Simulation summary

orthorhombic Ni1 Pt1 Ru2 (#65) was studied in r2SCAN, where its ρ(300 K) equals 15.0 micro-ohm cm.
Within r2SCAN, tetragonal B1 Ni2 (#140) is found to have a lowest q = 0 optical phonon frequency ν_opt (minus sign if imaginary) of 159.9 1/cm.
trigonal ordered Hf1.5Ti0.5BiP (#156) was studied in SG4, where its formation enthalpy equals -0.90 eV per atom.
YNbO4 (I41/amd) was studied in PBEsol, where its electron band mass equals 0.99 m₀.
Within r2SCAN, BeZnSi2Sb4 (I-4) is found to have a harmonic average of the effective mass of holes over crystal directions of 0.154 m₀, a Hill-averaged shear modulus GH of 39.62 GPa, a Young's modulus E in the Hill approximation of 97.31 GPa, a C11 of 97.50 GPa, a C12 of 40.53 GPa and a C13 of 40.60 GPa.
CsRb2NbSe3Te (Cm) (+1% uniaxial strain along [010]) was studied in HSE06, where its lowest q = 0 optical phonon frequency ν_opt (minus sign if imaginary) equals 25.90 1/cm.
Within MGGAC, tetragonal Al1 Cu2 Ta1 (#123) is found to have a density of electronic states g(E) within roughly 0.2 eV on either side of the Fermi level of 0.450 states/eV per atom and a Fermi-surface average of vF of 6.308 10⁵ m/s.
Within r2SCAN, Mg4SSe2Te (P-4m2) (+0.8% uniaxial strain along [110]) is found to have an energy relative to the unstrained structure of 0.167 meV per atom and a σ_uniaxial (tensile > 0) of 0.251 GPa.
hexagonal Br1 F2 Rb1 (#194) was studied in vdW-DF3-opt2, where its volume equals 26.7 Å³ per atom.
ZnIn2 (Cmmm) was studied in r2SCAN, where its density equals 7.316 g/cm^3, its mean nearest-neighbour distance equals 2.964 Å, its cell length a equals 4.933 Å, its cell length b equals 12.89 Å, its lattice parameter c equals 4.212 Å and its avg. NN distance at the Zn site (12 neighbors) equals 3.161 Å.
tetragonal ordered AgCl0.75Br0.25 (#121) was studied in r2SCAN, where its electron band mass equals 0.30 m₀.
Within r2SCAN, YScSe2 (R3m) is found to have a volume of 22.3 Å³ per atom.
Within PET-OMAD-S (machine-learned potential), BiGaF6 (R-3) (+1% biaxial strain in the (11-20) plane, other dimensions held) (remark: without LO-TO splitting) is found to have a highest optical phonon frequency at Γ of 576 1/cm.
hexagonal Br1 Cs1 (#194) (initially P63/mmc) was studied in PET-OMAD-S (machine-learned potential), where its Hill-averaged shear modulus GH equals 4.54 GPa, its Young's modulus E in the Hill approximation equals 12.15 GPa, its relative energy E_rel vs. the CsCl-type polymorph equals 6.14 meV per atom, its Hill-averaged Poisson ratio equals 0.337, its polycrystalline longitudinal elastic wave velocity vl equals 2.191 km/s and its speed of sound (shear waves, polycrystal) equals 1.086 km/s. Experiment gives Br1 Cs1 (CsCl structure, Pm-3m) a longitudinal speed of sound of 2.464 km/s (polycrystal, derived from elastic constants and density, VRH average). Experiment gives Br1 Cs1 (CsCl type, Pm-3m) a shear modulus of 8.9 GPa (single crystal, 286 K, Hill average of single-crystal constants, ultrasonic pulse) and a transverse speed of sound of 1.413 km/s (single crystal, 286 K, Hill average of single-crystal constants, ultrasonic pulse). Experiment gives Br1 Cs1 (Pm-3m) a Young's modulus of 22.7 GPa (polycrystal, 260 K, Hill average computed from single-crystal elastic constants) and a Poisson's ratio of 0.257 (polycrystal, 300 K, Hill average computed from single-crystal elastic constants).
Within PBEsol, purple plague (AuAl2) (Fm-3m) is found to have a density of electronic states g(E) within roughly 0.4 eV on either side of the Fermi level of 0.335 states/eV per atom.
HfV2N (P4/nmm) (on the lattice of TiV2N) was studied in HSE06, where its lowest q = 0 optical phonon frequency ν_opt (minus sign if imaginary) equals -62.07 1/cm.
Within WC, K6PbGeSe6 (Cm) is found to have a theoretical bandgap of 1.02 eV.
Within PET-MAD-S 1.6 (machine-learned potential), Al4NP2As (Pm) is found to have a compression modulus of 93 GPa.
hexagonal Bi1 F1 Te1 (#186) (under biaxial strain of +2% in the (0001) plane, other dimensions fixed) was studied in HSE06, where its theoretical bandgap equals 1.83 eV.
tetragonal ordered RbMgP0.5Sb0.5 (#99) was studied in TPSS, where its formation enthalpy equals -0.62 eV per atom.
Within r2SCANh, hexagonal La1 O2 Rb1 (#194) (fixed KLaO2 cell) is found to have a theoretical bandgap of 4.77 eV.
Within PBEsol, monoclinic Bi1 O2 Sb3 Se4 (#8) is found to have an electron band mass of 0.29 m₀.
tetragonal Ge4 Hf1 Ni2 Ta1 (#99) was studied in HSE06, where its volume equals 15.2 Å³ per atom.
monoclinic Hf1 Si6 Ta1 V1 (#3) was studied in PET-OMAD-S (machine-learned potential), where its compression modulus equals 161 GPa.